DFT results

Formula; System; Functional; Remark; N character at the bottom of the conduction band [%]; Energy of the minority-spin conduction band edge relative to the majority-spin edge [eV]
P-4m2 Si3Ge with 1.9×10²⁰ N atoms/cm³ occupying 1.56% of the Ge positions; ordered alloy, periodic neutral dopants, undoped r2SCAN lattice, site symmetry m, no SOC; LAK on r²SCAN geometries; "not checked against measurements; another form is close in energy, and other methods may prefer it"; 2.1; -0.078